Calculated properties

DFT-LDA gives Pb2Sn2S3Te (Cm, no. 8) a calculated Eg of 0.16 eV. DFT (PBEsol) gives Cd2Ag3 (Immm, no. 71) (-4.5% uniaxial strain along [001], other dimensions held) a density of states within about 0.2 eV of the Fermi energy of 0.275 states/eV per atom, a strain energy per atom of 20.20 meV per atom and a σ (uniaxial, tension positive) of -8.534 GPa. DFT (PBEsol) predicts that AgCu8 (I4/mmm, no. 139) (+1.6% biaxial strain in the (001) plane) has a lowest zone-centre optic mode frequency (negative when imaginary) of 65.49 cm^-1. DFT (PBEsol) predicts that ordered Mo0.25W0.75N (Amm2, no. 38) has a lowest zone-centre optic mode frequency (negative when imaginary) of 92.08 cm^-1. PBEsol+D3(BJ) predicts that Ba2CdGa2O6 (C2/m, no. 12) (remark: doubtful) has a harmonic average of the effective mass of holes over crystal directions of 1.269 m_e. PET-MAD-S 1.6+D3(BJ) (machine-learned potential) predicts that Cd2Mg3STe4 (R3m, no. 160) has a Hill shear modulus of 13.26 GPa, an E_VRH of 35.83 GPa, a C11 of 61.88 GPa, a C12 of 30.21 GPa, a C13 of 27.27 GPa and a C33 of 68.70 GPa. DFT-LDA predicts that CsK2BiO4 (I-42m) (at 5 GPa) has an atomic volume of 18.8 Å³/atom. optPBE-vdW predicts that InGa3P3Sb (P3m1, no. 156) (+1.6% biaxial strain in the (11-20) plane, other dimensions held) has a calculated Eg of 0.00 eV. PET-OMat-S (machine-learned potential) gives Ca4NAsTe (Cmcm, no. 63) a bulk modulus K of 49 GPa. DFT-LDA predicts that Ge2TeSe4S2 (C2, no. 5) (-2% uniaxial strain along [010]) has an atomic volume of 22.2 Å³/atom. DFT (PBEsol) predicts that PdCuGa2 (P4/mmm, no. 123) has a lowest zone-centre optic mode frequency (negative when imaginary) of 74.77 cm^-1. r2SCAN meta-GGA gives SrPt2B2C (I4/mmm) a ρ0λ along c of 23.01 10⁻¹⁶ Ω m².